Computed values

Within r2SCAN+rVV10, a 2-atom Mg cluster on Cu(111) (lowest flat-lying form) is found to have a min. d(Mg–Mg), intracluster of 3.21 Å, a minimum distance to surface Cu atoms of 2.55 Å, a cluster charge by Bader (QTAIM) partitioning of 2.03 e, a μ_spin(cluster), Hirshfeld of 0.0 Bohr magnetons and a cluster adhesion energy referenced to the unrelaxed gas-phase cluster in its supported shape (positive means bound) of 3.83 eV.